First-principles data

Task: estimate the PBEsol result for Hf₆MnVN₂ [#38].
Answer: volume per atom 15.6 Å3/atom

Task: estimate the HSE06 result for Mn at the Zn position (site 3 of 4) in Cd₃Zn₄O₇ [#8] (1 in 12) (remark: doubtful).
Answer: calculated widest gap in the density of states around E_F 1.041 eV

Q: What does rSCAN give for Mg₂Cd₂HgTe₅ [#8]?
A: The calculated widest gap in the density of states around E_F is 1.401 eV and the calculated E_gap (HOMO-LUMO) is 1.401 eV.

Task: estimate the HSE06 result for O at the F position in barium hexafluoroplumbate(IV) [#166] (4.17% O).
Answer: lattice parameter a 7.675 Å, lattice constant c 7.680 Å, mean dopant–nearest-neighbour distance 2.106 Å and relative change in volume per atom 0.474 %

Q: What does PBEsol give for a neutral Te vacancy (site 1 of 3) in Pb5CdSe3Te3 [P3m1] (36-atom cell)?
A: The calculated widest gap in the density of states around E_F is 0.266 eV and the calculated E_gap (HOMO-LUMO) is 0.266 eV.

Q: What does BEEF-vdW give for a neutral Te vacancy (7-fold site) in Sc7As2Te2 [Imm2] (33-atom cell, from the pure elements) (remark: doubtful: it includes the strain energy of another functional's geometry)?
A: The defect formation energy is 3.47 eV.

Q: What does LDA give for F substituting for O (3-fold site) in CaH2PbO2Br2 [Cm] (1 in 8) (remark: doubtful: it includes the strain energy of another functional's geometry)?
A: The substitution energy is 1.76 eV.

Q: What does r2SCAN give for the (010) surface of Pd2Au3Sn2 [C2/m] (8.7 Å film) (remark: doubtful)?
A: The average DOS within approximately ±0.2 eV of the Fermi level is 0.357 states/eV per atom.